DFT results

formula  system  functional  remark  result
glassy hafnium-silicon-nitrogen-oxygen (18.2 at.% Hf, 18.2 at.% Si, 18.2 at.% N and 45.5 at.% O)  electrons trapped by the film itself, mean over sites  DFT-HSE06  this method failed its lab check in oxides; a learned potential made the glass  trap level E_t − E_v (0/−1) 3.81 eV; trap depth E_c − E_t (0/−1) 0.57 eV; trap level E_t − E_v (−1/−2) 4.17 eV; trap depth E_c − E_t (−1/−2) 0.21 eV; trap level E_t − E_v (0/−2) 3.99 eV; trap depth E_c − E_t (0/−2) 0.39 eV
glassy silicon-oxygen (33.3 at.% Si and 66.7 at.% O)  Co_Si, mean over sites  DFT-HSE06  this method failed its lab check; a learned potential made the glass; HSE06 spreads holes too much in silica  trap level E_t − E_v (+1/0) 0.22 eV; trap depth E_c − E_t (+1/0) 7.27 eV; trap level E_t − E_v (0/−1) 2.68 eV; trap depth E_c − E_t (0/−1) 4.81 eV; trap level E_t − E_v (−1/−2) 5.66 eV; trap depth E_c − E_t (−1/−2) 1.83 eV
glassy gallium-oxygen (40 at.% Ga and 60 at.% O)  holes trapped by the film itself, mean over sites  DFT-r2SCAN  the same calculation in HSE06 failed its lab check; a learned potential made the glass  trap level E_t − E_v (+2/+1) 0.23 eV; trap level E_t − E_v (+1/0) 0.11 eV; trap level E_t − E_v (+2/0) 0.17 eV
glassy germanium-oxygen (33.3 at.% Ge and 66.7 at.% O)  Re_Ge, mean over sites  DFT-r2SCAN  the same calculation in HSE06 failed its lab check; a learned potential made the glass  trap level E_t − E_v (+2/+1) 1.36 eV; trap level E_t − E_v (+1/0) 2.63 eV; trap level E_t − E_v (0/−1) 3.42 eV
glassy titanium-oxygen (33.3 at.% Ti and 66.7 at.% O)  Zn_Ti, mean over sites  DFT-r2SCAN  the same calculation in HSE06 failed its lab check; a learned potential made the glass  trap level E_t − E_v (0/−1) 1.39 eV; trap level E_t − E_v (−1/−2) 0.66 eV; trap level E_t − E_v (0/−2) 1.03 eV
amorphous Al2O3  C on Al's site, mean over sites  DFT-r2SCAN  the same calculation in HSE06 failed its lab check; a learned potential made the glass  trap level E_t − E_v (+1/0) 3.03 eV; trap level E_t − E_v (0/−1) 2.33 eV; trap level E_t − E_v (+1/−1) 2.68 eV
amorphous ZrSiO4  W on Zr's site, mean over sites  DFT-r2SCAN  the same calculation in HSE06 failed its lab check; a learned potential made the glass  trap level E_t − E_v (+2/+1) 2.08 eV; trap level E_t − E_v (+1/0) 3.00 eV; trap level E_t − E_v (0/−1) 3.77 eV
glassy indium-oxygen (40 at.% In and 60 at.% O)  N_i, mean over sites  DFT-HSE06  this method failed its lab check; a learned potential made the glass; often metastable  trap level E_t − E_v (−1/−3) 2.60 eV; trap depth E_c − E_t (−1/−3) -0.50 eV